With HSE06, we obtain for Ir on Si's site in Si2CN4 [Aea2] a nearest-neighbour distance d_NN of Ir (neighbour: N), charge -2 of 2.04 Å, an Ir displacement from the ideal lattice site, charge state -2 of 0.38 Å, a nearest-neighbour distance d_NN of Ir (neighbour: N), charge -3 of 1.89 Å, an Ir displacement from the ideal lattice site, charge state -3 of 0.87 Å, a nearest-neighbour distance d_NN of Ir (neighbour: C), charge -4 of 1.95 Å and an Ir displacement from the ideal lattice site, charge state -4 of 1.09 Å.